DFT results

| compound | space group | theory | remark | theoretical energy band gap [eV] |
|---|---|---|---|---|
| CsRbAsH | No. 8 | DFT-HSE06 | - | 1.68 |
| ZrTi3Si4 | Pm | DFT-r2SCAN | - | 0.00 |
| Lu$_{2}$WO$_{6}$ | No. 19 | DFT-r2SCAN | - | 3.83 |
| CrFeRuGe | No. 216 | DFT-HSE06 | - | 0.00 |
| LiRhPdSi | No. 216 | DFT-HSE06 | - | 0.00 |
| HfTi$_{2}$AlN | No. 123 | DFT-r2SCAN | - | 0.00 |
| MgCr$_{2}$(PO$_{4}$)$_{2}$ | No. 2 | DFT-HSE06 | - | 3.78 |
| KCeCu$_{2}$Cl$_{8}$ | No. 2 | DFT-HSE06 | - | 0.80 |
| C3HO6Tb | Pnma | DFT-HSE06 | 4f levels left out | 4.99 |
| LiYbAlCl$_{6}$ | No. 163 | DFT-HSE06 | - | 3.39 |
| Te17Se12 | P1 | DFT-HSE06 | - | 0.99 |
| BaNd2BeO5 | P21/c | DFT-HSE06 | 4f levels left out | 5.41 |
| Sc3NSe | Cmcm | DFT-r2SCAN | - | 0.00 |
| alpha-titanium phosphate (Ti(HPO$_{4}$)$_{2}$·H$_{2}$O) | - | DFT-HSE06 | - | 4.94 |
| RaClF | No. 129 | r2SCAN+rVV10 | - | 6.06 |
| NiCo$_{2}$Te$_{4}$ | No. 12 | DFT-HSE06 | - | 0.00 |
| BaLaCuTe$_{2}$S | No. 63 | DFT-HSE06 | - | 1.36 |
| LaCu$_{4}$In | No. 216 | DFT-HSE06 | - | 0.33 |
| C26H22Br2N2O2 | P-1 | DFT-HSE06 | - | 2.77 |
| orthorhombic SiS2 | Ibam | GW (G0W0 from r2SCAN) | - | 4.92 |
| C$_{16}$H$_{28}$N$_{2}$O$_{5}$ | No. 1 | r2SCAN+rVV10 | - | 4.09 |
| ordered Rb₀.₂₅Li₀.₇₅PaO₃ | Im3̄, No. 204 | DFT-HSE06 | - | 5.11 |
| Sc$_{2}$Ir | No. 62 | DFT-r2SCAN | - | 0.00 |
| Na$_{2}$SrPaS$_{4}$ | No. 119 | DFT-HSE06 | - | 2.06 |